{"compound": "(110) ZrTiCrN3 surface", "space_group": "I4mm, #107", "system": "6.5 Å thick", "method": "PET-OMat-S (machine-learned potential)", "surface energy [J/m2]": 0.95}
{"compound": "(11-20) ScCsS2 surface", "space_group": "P63/mmc, #194", "system": "3.8 Å thick", "method": "r2SCAN+rVV10", "surface energy [J/m2]": 0.37}
{"compound": "(11-20) CrSrF6 surface", "space_group": "R-3m, #166", "system": "10.7 Å thick", "method": "MACE-MPA-0 (machine-learned potential)", "surface energy [J/m2]": 0.01}
{"compound": "(110) Al3Ni2Ta surface", "space_group": "P4/mmm, #123", "system": "8.1 Å thick", "method": "r2SCAN meta-GGA", "surface energy [J/m2]": 2.00}
{"compound": "(110) Zr5Se4 surface", "space_group": "I4/m, #87", "system": "7.3 Å thick", "method": "HSE06 hybrid DFT", "remark": "doubtful: it includes the strain energy of another functional's geometry", "surface energy [J/m2]": 0.51}
{"compound": "(110) ZnCuRhHf surface", "space_group": "F-43m, #216", "system": "4.4 Å thick", "method": "MACE-MPA-0 (machine-learned potential)", "surface energy [J/m2]": 1.31}
{"compound": "(0001) Ca7Ba2 surface", "space_group": "P-31m, #162", "system": "9.7 Å thick", "method": "SevenNet-l3i5 (machine-learned potential)", "surface energy [J/m2]": 0.21}
{"compound": "(100) Ir2BaAs2 surface", "space_group": "I4/mmm, #139", "system": "8.1 Å thick", "method": "r2SCAN meta-GGA", "surface energy [J/m2]": 0.82}
{"compound": "(010) GaCuAu4 surface", "space_group": "Cmmm, #65", "system": "10.9 Å thick", "method": "vdW-DF3-opt2", "remark": "doubtful: it includes the strain energy of another functional's geometry", "surface energy [J/m2]": 1.04}
{"compound": "(110) GaCuPdIr surface", "space_group": "F-43m, #216", "system": "10.6 Å thick", "method": "HISS", "remark": "doubtful: it includes the strain energy of another functional's geometry", "surface energy [J/m2]": 1.83}
{"compound": "MnGa12", "space_group": "Im-3", "system": "(001) surface, 11.2 Å film", "method": "MACE-MPA-0 (machine-learned potential)", "surface energy [J/m2]": 0.53}
{"compound": "(100) GaAg2SrGe surface", "space_group": "I4mm, #107", "system": "4.5 Å thick", "method": "HSE06 hybrid DFT", "remark": "doubtful: it includes the strain energy of another functional's geometry", "surface energy [J/m2]": 0.84}
{"compound": "TiIr", "space_group": "Cmcm", "system": "(010) surface, 12.2 Å film", "method": "SevenNet-l3i5 (machine-learned potential)", "surface energy [J/m2]": 1.48}
{"compound": "Mg3Y3Zn2Al", "space_group": "P-62m", "system": "(10-10) surface, 6.6 Å film", "method": "HSE06 hybrid DFT", "remark": "doubtful: it includes the strain energy of another functional's geometry", "surface energy [J/m2]": 1.29}
{"compound": "Ti4FeNi", "space_group": "P4/mmm", "system": "(110) surface, 8.4 Å film", "method": "HSE06 hybrid DFT", "remark": "doubtful: it includes the strain energy of another functional's geometry", "surface energy [J/m2]": 2.25}
{"compound": "(11-20) RuNbGe surface", "space_group": "P-6m2, #187", "system": "4.2 Å thick", "method": "DFT (PBEsol)", "surface energy [J/m2]": 2.28}
{"compound": "K2HOCl", "space_group": "P21/m", "system": "(010) surface, 8.3 Å film", "method": "DFT (PBEsol)", "surface energy [J/m2]": 0.28}
{"compound": "(001) wolframite-type gallium orthotantalate surface", "system": "12.4 Å thick", "method": "r2SCAN meta-GGA", "surface energy [J/m2]": 1.60}
{"compound": "(100) Zn3Cu2Sc2 surface", "space_group": "C2/m, #12", "system": "12.5 Å thick", "method": "PET-OMat-S (machine-learned potential)", "surface energy [J/m2]": 1.26}
{"compound": "(10-10) MAX-phase GaTi2C surface", "system": "7.9 Å thick", "method": "r2SCAN meta-GGA", "surface energy [J/m2]": 2.67}
{"compound": "(10-10) BiMg5 surface", "space_group": "R32, #155", "system": "6.4 Å thick", "method": "HSE03", "remark": "doubtful: it includes the strain energy of another functional's geometry", "surface energy [J/m2]": 0.54}
{"compound": "(010) TaCoBaO5 surface", "space_group": "C2/c, #15", "system": "9.5 Å thick", "method": "HSE03", "remark": "doubtful: it includes the strain energy of another functional's geometry", "surface energy [J/m2]": 1.51}
{"compound": "(001) Zn2Ta3N surface", "space_group": "P4132, #213", "system": "3.5 Å thick", "method": "r2SCAN+rVV10", "surface energy [J/m2]": 3.13}
{"compound": "(101) PdHf2H2 surface", "space_group": "I4/mmm, #139", "system": "12.2 Å thick", "method": "rev-vdW-DF2", "remark": "doubtful: it includes the strain energy of another functional's geometry", "surface energy [J/m2]": 2.10}